Computed values

- NiSbS [P213]: PBE magnetic moment 0.0 μB per atom
- CsAuHg [F-43m, cubic]: PBE magnetic moment 0.0 μB per atom
- GdPt2Sn [P63/mmc]: r²SCAN+rVV10 (remark: the magnetic order is undecided) magnetic moment 1.8 μB per atom
- rutile-type MnF2: r²SCAN+U magnetic moment 0.0 μB per atom
- Ba2LaPaO6 [Fm-3m]: HSE06 magnetic moment 0.0 μB per atom
- RbLiZnS2 [I-4m2, tetragonal]: PBE magnetic moment 0.0 μB per atom
- Fe2Co2Ga [R-3m, rhombohedral]: r2SCAN magnetic moment 1.7 μB per atom
- CdZnTe2 [R3m]: rev-vdW-DF2 magnetic moment 0.0 μB per atom
- AgCuO2 [C2/m]: PBE magnetic moment 0.0 μB per atom
- Sr2NiPoO6 [C2/m, monoclinic]: r²SCAN+U magnetic moment 0.0 μB per atom
- IrPtAl2 [P4/mmm, tetragonal]: r2SCAN magnetic moment 0.0 μB per atom
- Ca2ThMn4Si4 [I4mm, tetragonal]: r2SCAN magnetic moment 0.0 μB per atom